At the LAK level, the (0 1 0) surface of ordered In0.5Ga0.25Al0.25As in Cm (thickness t = 10.5 Å) shows a conduction band minimum below the vacuum level of 3.92 eV.
According to DFT (LDA), a neutral tin-on-silicon antisite (next to 3 C) in ordered SnSi1.5Ge0.5C2 in Cm (30-atom supercell) has an electronic DOS in a window of about ±0.4 eV centered on the Fermi energy of 0.117 states/eV per atom.